Within SevenNet-l3i5 (machine-learned potential), LaLuCN2O2 [P3m1] (remark: without LO-TO splitting) is found to have a maximum zone-center phonon frequency (no LO-TO splitting) of 2173 cm-1. Within r²SCAN, VCoSi [F-43m] (+2.4% biaxial strain in the (001) plane) (remark: without LO-TO splitting) is found to have a maximum zone-center phonon frequency (no LO-TO splitting) of 376 cm-1.